shimazakiite-4O (dicalcium diborate) by HSE06 hybrid DFT → calculated least direct gap 6.67 eV
AgCuInAlTe₄ (space group I4̄, tetragonal) by HSE06+D3 → calculated band gap 1.6 eV
Ti₂GeSi (space group P2₁/m, monoclinic), dilute solid solution of tungsten by r2SCAN meta-GGA → heat of solution of W 0.46 eV, heat of solution of W at saturation 0.87 eV, change of volume by one atom of W -2.5 Å³
CaPd₂Al₃ (space group P6/mmm, hexagonal), (202̄1)-oriented surface by r2SCAN meta-GGA → surface energy 1.3 J/m²
RbPtSn₂ (space group Cmcm, orthorhombic), neutral V_Sn by r2SCAN+rVV10 → change of the net moment by a vacancy 0.00 μB
Sc2TaC3 (space group Immm) by r2SCAN meta-GGA → bulk modulus 214 GPa
Sr₃Au₄Al₄ (space group I4̄3m, cubic), (310)-oriented surface by DFT (PBEsol) → surface energy 1.0 J/m²
Sc₂PdAl (space group Fm3̄m, cubic), (110)-oriented surface by r2SCAN meta-GGA → work function 3.9 eV
Co₁₅B₁₆As (space group Cm, monoclinic), (110)-oriented surface by r2SCAN meta-GGA → surface energy 1.8 J/m²
Ag₄HgGe₂S₇ (space group Cc, monoclinic) by an optimally tuned hybrid with spin-orbit coupling → calculated band gap 1.9 eV
Ti₁₆Sn₃RuO₄₀ (space group P1, triclinic) by r2SCAN meta-GGA → net magnetic moment 0.0 μB per atom
MgCdS2 (space group I-42d) by G₀W₀@r2SCAN → calculated band gap by G0W0 3.86 eV